Computed values

Calculations on trigonal UYLaO6 (P-31c, #163) with DFT-r2SCAN yield a nearest neighbours (U–O) of 2.09 Å, a nearest neighbours (Y–O) of 2.26 Å and a nearest neighbours (La–O) of 2.48 Å.
Calculations on monoclinic CrMgAc2O6 (P21/c, #14) with r2SCAN+U yield an effective density of valence states at 300 K of 4.7e+20 per cm³, a distance to the next valence band of its spin of 0.00 eV and a distance to the valence top of the other spin of 0.66 eV.
Calculations on orthorhombic SnGa3Sc4 (Pmm2, #25) with DFT-r2SCAN yield an energy of formation of -0.7 eV per atom.
With r2SCAN+U, we obtain for monoclinic Li4CoFe3P4O16 (Pm, #6) a magnetisation of 0.040 T.
Calculations on trigonal NpLaCs2Se4 (P-3m1, #164) with r2SCAN+rVV10 yield a mean electron mass of 0.47 electron masses.
With DFT-r2SCAN, we obtain for monoclinic TlOsS2O8 (C2/m, #12) a mean Bader basin volume (Tl) of 30.6 Å³, a mean Bader basin volume (Os) of 13.3 Å³, a mean Bader basin volume (S) of 3.7 Å³ and a mean Bader basin volume (O) of 14.7 Å³.
Calculations on monoclinic U2PaTl3Se6 (C2/m, #12) with r2SCAN+rVV10 yield a sizes of spin moments (with spin-orbit coupling, Pa) of 1.11 μB and a sizes of spin moments (with spin-orbit coupling, U) of 2.47 μB.
With DFT-r2SCAN, we obtain for tetragonal ZnPt4Sr2Ge3 (P-4m2, #115) a field gradient Vzz (Sr) of -1.08 ×10²¹ V/m², a field gradient's asymmetry (Sr) of 0.64, a quadrupole coupling size (Sr) of 7.93 MHz, a highest NQR line (Sr) of 1.28 MHz, a field gradient Vzz (Zn) of 3.16 ×10²¹ V/m² and a field gradient's asymmetry (Zn) of 0.00.
With DFT-r2SCAN, we obtain for Zr6ZnN (P-1) a mean Bader charge (Zr) of 0.58 e, a mean Bader charge (Zn) of -1.51 e and a mean Bader charge (N) of -1.95 e.
Calculations on TlMgMnBr5 (C2/c) with r2SCAN+U+rVV10 yield a distance to the next valence band of its spin of 0.00 eV.
With DFT-r2SCAN, we obtain for cubic ZnIrTiSc (F-43m, #216) a reflectance (450 nm) of 33 %, a reflectance (550 nm) of 47 %, a reflectance (633 nm) of 49 % and a reflectance (650 nm) of 50 %.
With r2SCAN with spin–orbit coupling, we obtain for monoclinic Na2GeS3 (P21/c, #14) a r2SCAN gap with the coupling of 3.05 eV.